DFT-HSE06 gives Fr2NaPmCl6 [No. 225] (remark: 4f levels left out) a theoretical minimum vertical gap between the valence and conduction bands of 6.36 eV, a theoretical band gap in the presence of spin-orbit coupling of 6.29 eV and a theoretical Eg^dir (with SOC) of 6.29 eV.
r2SCAN+U gives ZnNiTiO(PO4)2 [No. 62] a theoretical minimum vertical gap between the valence and conduction bands of 3.84 eV.